Calculated properties

crystal & space group & functional & zz component of the Ag electric-field-gradient tensor in its principal axis system [×10²¹ V/m²] & asymmetry parameter η of the Ag EFG tensor & zz component of the Ga electric-field-gradient tensor in its principal axis system [×10²¹ V/m²] & asymmetry parameter η of the Ga EFG tensor & abs(C_Q) for Ga [MHz] & Ga NQR frequency ν_NQR (highest line) [MHz] \\
\hline
rhombohedral Al4GaAg2 & R-3m & DFT (r2SCAN) & -2.12 & 0.00 & -6.48 & 0.00 & 26.8 & 13.4 \\